Simulation summary

InGa₂Se₃, ultrathin sheet by PBEsol -> energy of mixing from GaSe and InSe as such sheets 7.830 meV/atom
In₂GaSe₃, ultrathin sheet by PBE (remark: doubtful: it includes the strain energy of another functional's geometry) -> energy of mixing from GaSe and InSe as such sheets 5.116 meV/atom